First-principles data

Compound; Space group; Case; Method; Remark; Result
Hf3P (110); I-4; 15.0-Å-thick slab; r²SCAN; -; "mean nearest-neighbour (NN) spacing 2.677 angstrom; geometric slab thickness excluding atomic radii 13.31 angstrom; minimum nearest-neighbour distance 2.622 angstrom"
Ti3Pt; Pm-3n; Mo on the Pt site (Mo_Pt), 1-in-8 replacement; PBEsol; -; substitutional energy 2.9 eV
Hf2N2Se; Immm; -; HISS; -; computed electronic band gap 3.5 eV
Ag9In5; P3m1; -; SOGGA; doubtful; average DOS within approximately ±0.4 eV of the Fermi level 0.320 states/eV per atom
GaF3; R-3c; neutral H interstitial, 32-atom cell, F-rich; SevenNet-l3i5 (machine-learned potential); -; energy of formation 1.3 eV
Ba3SiI2; Fddd; (010) surface, 10.4 Å film; r²SCAN; -; E_vac − E_VBM 2.6 eV
Bi2Sb2Se3Te3; -; 2D sheet; optB86b-vdW; -; "computed largest energy gap near the Fermi level 0.445 eV; computed occupied-unoccupied gap 0.445 eV"
Sc2PdSi2; P4/mbm; -; r²SCAN; -; ΔH_f -1.0 eV per atom
BaAu2Ga2 (100); I4/mmm; 9.1-Å-thick slab; WC; -; vacuum work function 3.2 eV
Ca2CoNiO2; I-42m; -; PBEsol; -; "average DOS within approximately ±0.4 eV of the Fermi level 0.465 states/eV per atom; degree of spin polarisation around E_F -79.44 %; largest atomic spin magnetic moment 0.931 Bohr magnetons; ΔE_mix vs. P42/mmc CaNiO and P42/mmc CaCoO 17.43 meV per atom"
Pt7Sn; Fm-3m; Ni on the Pt site (Ni_Pt) (next to 12 Pt), 1-in-28 replacement; HSE06; doubtful; substitutional energy -0.7 eV
LaYPdCu; F-43m; (110) surface, 5.0 Å film; HSE06; -; average DOS within approximately ±0.2 eV of the Fermi level 0.648 states/eV per atom
Y6Rh5Ga; Immm; -; r2SCAN+rVV10; -; mean atomic volume 20 Å³ per atom
Zr6FeGa2; P-62m; neutral Fe-on-Zr antisite defect (Fe_Zr) (14-fold site), 27-atom cell, μ_i = μ_i(pure element); HSE06; doubtful: it includes the strain energy of another functional's geometry; energy of formation -1.0 eV
Ge3PO4F3; P1; -; PBEsol; -; "G_VRH 7.51 GPa; Hill-averaged Young's modulus 18.07 GPa; Hill-averaged Poisson ratio 0.203"
HfIrSn; -; slab model of the (110) surface, approximately 9 Å thick, with Ru on the outermost Ir sites; LDA; -; vacuum work function 4.3 eV
MgAu2F8; C2/m; Cl on the F site (Cl_F) (site 1 of 3), 1-in-24 replacement; SevenNet-0 (machine-learned potential); doubtful: it includes the strain energy of another functional's geometry; substitutional energy 1.4 eV
CaLaCo4As4; P4/mmm; -; HSE06; -; "average DOS within approximately ±0.2 eV of the Fermi level 0.363 states/eV per atom; degree of spin polarisation around E_F -11.06 %; largest atomic spin magnetic moment 1.130 Bohr magnetons"
VW2MoSi8; P4/mmm; Ge on the Si site (Ge_Si) (next to 5 Si, 4 V and 1 W), 1-in-32 replacement; PBEsol; -; average DOS within approximately ±0.4 eV of the Fermi level 0.233 states/eV per atom
RbTi5Se8; C2/m; neutral Ti-site vacancy (V_Ti) (site 3 of 3), 28-atom cell, μ_i = μ_i(pure element); MACE-MPA-0 (machine-learned potential); -; energy of formation 2.0 eV
Al7P2As5; I-4m2; Be substituting for Al (site 2 of 4), 1 in 14; r²SCAN; -; substitutional energy 1.7 eV
Cu2GeSSe2; Cmc21; -; PBEsol; -; "G_VRH 30.56 GPa; Hill-averaged Young's modulus 80.60 GPa; Hill-averaged Poisson ratio 0.319; longitudinal sound velocity v_l (polycrystalline) 4.614 km/s; speed of sound (shear waves, polycrystal) 2.381 km/s; Debye temperature Θ_D from the average sound velocity 292.3 K"
Fe2Pd12ZnHg; I4/mmm; -; PBEsol; -; "average DOS within approximately ±0.4 eV of the Fermi level 0.879 states/eV per atom; degree of spin polarisation around E_F -15.58 %; largest atomic spin magnetic moment 3.204 Bohr magnetons; ΔE_mix vs. P4/mmm FePd6Zn and P4/mmm FePd6Hg 6.882 meV per atom"
InS; Pnnm; Ti on the In site (Ti_In), dopant: Ti, 25%; PBEsol; -; "total spin magnetic moment of the cell 0.976 Bohr magnetons; largest atomic spin magnetic moment 0.621 Bohr magnetons"
V3SiC (110); Cmcm; 5.8-Å-thick slab; HISS; -; average DOS within approximately ±0.2 eV of the Fermi level 0.446 states/eV per atom
AgCuHgGeTe4; I-4; -; r2SCAN+SOC; -; computed occupied-unoccupied gap 0.000 eV
LuInTeSe; Cm; -; HSE06; -; ΔH_f -1.2 eV per atom
Sc3Pd7 (100); C2/m; 14.1-Å-thick slab; r²SCAN; -; "mean nearest-neighbour (NN) spacing 2.683 angstrom; geometric slab thickness excluding atomic radii 12.40 angstrom; minimum nearest-neighbour distance 2.608 angstrom"
ScAuO3; Cmmm; neutral interstitial Au (Au_i), 30-atom supercell; r2SCAN+D3(BJ); -; "total spin magnetic moment of the cell 1 Bohr magnetons; largest atomic spin magnetic moment 0.241 Bohr magnetons"
1T-TaS2; P-3m1; -; r2SCAN+rVV10; -; average DOS within approximately ±0.4 eV of the Fermi level 0.439 states/eV per atom
ScPd7Ge2; I4/mmm; -; r2SCAN+SOC; -; average DOS within approximately ±0.2 eV of the Fermi level 0.317 states/eV per atom
Mg4AgCu (100); I422; 16.2-Å-thick slab; PBEsol; -; surface energy 1.1 J m⁻²